Computed values

hexagonal Zn2Ti3O8 (space group P6_3mc, #186) was studied in r²SCAN+U, where its atomic volume equals 10.9 Å³ per atom.
Within r²SCAN+rVV10, Sc6Sb5Te (space group C2/m) is found to have an atomic volume of 25.1 Å³ per atom.
tetragonal MgBeSi2Sb4 (space group I-4, #82) was studied in derived from AMSET without the carriers' screening of phonons (r²SCAN's bands fitted to HSE06's, with spin-orbit coupling), and from the phonons' Boltzmann equation (r²SCAN), where its figure of merit zT at 900 K and optimal hole doping, with κl scaled from its 300 K value equals 0.612.
The (211) surface of NdB6 (space group Pm-3m) was studied in r2SCAN meta-GGA, where its surface formation energy equals 2.05 J/m².
orthorhombic Co5Ni3 (space group Cmmm, #65) was studied in r2SCAN meta-GGA, where its theoretical density equals 9.18 g/cm3, its energy relative to the most stable decomposition products equals 20 meV per atom, its cohesive energy equals 4.70 eV atom⁻¹ and its density of states at the Fermi level equals 0.85 per eV per atom.
Within HSE06 hybrid DFT, trigonal K3Tl(TeO3)2 (space group P-3, #147) is found to have a total magnetic moment per atom of 0.00 μB/atom.
Within r²SCANh, triclinic MoSb14O24 (space group P1, #1) is found to have an ε(0) of 9.2.
monoclinic Sr4SnN4 (space group C2/c, #15) was studied in DD-r²SCANH with spin-orbit coupling, where its DD-r²SCANH Eg(min. direct) − Eg(fundamental) equals 0.05 eV.
Within r²SCAN+rVV10, SrZnBi2 (space group I4/mmm) is found to have a formation energy from the elements of -0.54 eV atom⁻¹.
Within HSE06 hybrid DFT, NaLaSe2 (space group R-3m) is found to have an a-axis lattice thermal conductivity at room temperature (BTE, HSE06) of 3.51 W m⁻¹ K⁻¹, a κ_lat along the b axis at room temperature from the phonon Boltzmann equation in HSE06 of 3.51 W m⁻¹ K⁻¹, a c-axis lattice thermal conductivity at room temperature from the Boltzmann transport equation with HSE06 of 1.15 W m⁻¹ K⁻¹, a phonon MFP at 50% of cumulative κL at room temperature from the HSE06 Boltzmann transport equation of 16.4 nm, an orientation-averaged phonon thermal conductivity at room temperature excluding phonon-isotope scattering (BTE with the HSE06 hybrid functional) of 2.75 W m⁻¹ K⁻¹ and a HSE06-BTE ratio of four-phonon to total scattering for heat-conducting modes at room temperature of 14.9 %.
Within r2SCAN meta-GGA, tetragonal TlY5Te4(130) surface (space group I4/m, #87) is found to have a vacuum work function of 3.23 eV.
cubic K3SbS3 (space group P2_13, #198) was studied in r²SCAN+rVV10, where its total magnetic moment per atom equals 0.00 μB/atom.
orthorhombic YCoC2 (space group Amm2, #38) was studied in r2SCAN meta-GGA, where its modulus of rigidity equals 103 GPa and its elastic modulus equals 258 GPa.
Within r2SCAN meta-GGA, rhombohedral In3Te2(01-15) surface (space group R-3m, #166) is found to have a vacuum work function of 4.33 eV.
triclinic NiInF6 (space group P-1, #2) was studied in Meep, on r²SCAN with the gap of HSE06, where its WGP extinction ratio at 193 nm equals 5.0 dB and its wire grid polarizer transmission (193 nm) equals 67 %.
Within r2SCAN meta-GGA, columbite-type CdNb2O6 is found to have a modulus of rigidity of 56 GPa and an elastic modulus of 148 GPa.